We ran r2SCAN meta-GGA on SrCaAg₂As₂ (P3̄m1, trigonal) (for T = 300 K) and found that its 50% quantile of the κL-weighted phonon frequency distribution is 46 1/cm and its 90% quantile of the κL-weighted phonon frequency distribution is 99 1/cm.
When Ca₃AsBr₃ (Pm3̄m, cubic) is calculated with r2SCAN with spin–orbit coupling, the electrical conductivity per relaxation time σ/τ of the undoped material at 900 K is 6.3e-05 ×10¹⁸ per Ω m s.
When Ho₂CuB₄O₁₀ (P2₁/c, monoclinic) is calculated with r2SCAN meta-GGA, the heat capacity per unit mass at constant volume and 298 K is 0.419 J/(g K).
We ran r2SCAN with spin–orbit coupling on holes in Cu2ZnSnS4 (I-42m) (remark: The undoped crystal's own electrons and holes change the coefficient by 10 μV/K or more up to 10¹⁹ per cm³ at 600 K and up to 10²⁰ at 900 K, and the second set's often at heavier doping and lower temperature too. Those values, of which some even have their sign reversed, hang on the gap, and on giving electrons and holes the same relaxation time. r2SCAN usually makes a gap too narrow. HSE06 gives these bands a gap of 1.16 eV) and found that its Seebeck coefficient α for a doping density of 1e+18/cm³ at 300 K is 552 μV/K, its Seebeck coefficient α for a doping density of 1e+19/cm³ at 300 K is 360 μV/K, its Seebeck coefficient α for a doping density of 1e+20/cm³ at 300 K is 186 μV/K and its Seebeck coefficient α for a doping density of 1e+21/cm³ at 300 K is 71 μV/K.
We ran r2SCAN and r2SCAN+rVV10 on Sr₄Bi₂O (P2₁/m, monoclinic) and found that its highest longitudinal-optic (LO) polar mode frequency is 437 1/cm.
When BaSr₂Sb₂ (P3̄m1, trigonal) is calculated with r2SCAN+rVV10, the root-mean-square displacement of barium along the c axis at 298 K is 0.126 Å, the 298 K rms displacement ⟨u_⊥c²⟩^(1/2) of barium atoms is 0.133 Å, the root-mean-square displacement of strontium along the c axis at 298 K is 0.154 Å, the 298 K rms displacement ⟨u_⊥c²⟩^(1/2) of strontium atoms is 0.119 Å, the root-mean-square displacement of antimony along the c axis at 298 K is 0.140 Å and the 298 K rms displacement ⟨u_⊥c²⟩^(1/2) of antimony atoms is 0.116 Å.
We ran r2SCAN meta-GGA on Y3TaO7 (C2221) and found that its elastic stiffness constant C44 is 104 GPa, its elastic stiffness constant C55 is 98.3 GPa and its elastic stiffness constant C66 is 77.5 GPa.
We ran r2SCAN+U+rVV10 on vanadium(III) chloride (P1̄, triclinic) (remark: without LO-TO splitting) and found that its highest phonon wavenumber at q = 0 (without LO–TO splitting) is 366 1/cm.